Within r²SCAN, ordered Be$_{3}$As$_{1.5}$P$_{0.5}$ [No. 206] is found to have a heat of formation of -0.18 eV per atom.
Within HSE, K4ZnAs2 [R-3m] is found to have a heat of formation of -0.51 eV per atom.
Within r2SCANh, LiAgNiF$_{6}$ [No. 102] is found to have a heat of formation of -2.08 eV per atom.
TiVF$_{8}$ [No. 123] was studied in r2SCAN+U, where its heat of formation equals -3.25 eV per atom.
VAuAl [No. 194] (non-spin-polarized) was studied in r²SCAN, where its heat of formation equals -0.21 eV per atom.
FeZrCl$_{6}$ [No. 163] was studied in r2SCAN+U, where its heat of formation equals -1.76 eV per atom.
KCu$_{4}$S$_{3}$ [No. 194] was studied in r²SCAN, where its heat of formation equals -0.50 eV per atom.
HgSe$_{6}$Br$_{2}$ [No. 12] was studied in optB86b-vdW, where its heat of formation equals -0.11 eV per atom.
In experiments on FeF3 (R-3c), the formation enthalpy is -1042 kJ/mol (298 K). Within r2SCAN+U, iron trifluoride [No. 191] is found to have a heat of formation of -2.62 eV per atom.
Ni$_{6}$BeSi$_{2}$ [No. 189] (non-spin-polarized) was studied in r²SCAN, where its heat of formation equals -0.42 eV per atom.
Gd$_{3}$PSe$_{3}$ [No. 161] was studied in GGA-PBE, where its heat of formation equals -1.80 eV per atom.
ordered NaCd$_{0.5}$Zn$_{0.5}$Sb [No. 31] was studied in GGA-PBE, where its heat of formation equals -0.32 eV per atom.
potassium vanadium trifluoride [No. 140] was studied in r2SCAN+rVV10, where its heat of formation equals -3.13 eV per atom.
Within r2SCAN+D4, rhodium oxyhydroxide [No. 19] is found to have a heat of formation of -1.04 eV per atom.
Within r2SCAN+rVV10, WTe2I [Pmmn] is found to have a heat of formation of -0.07 eV per atom.
Within PBE0, Sr$_{3}$Sm$_{2}$Zr$_{4}$F$_{28}$ [No. 8] is found to have a heat of formation of -4.07 eV per atom.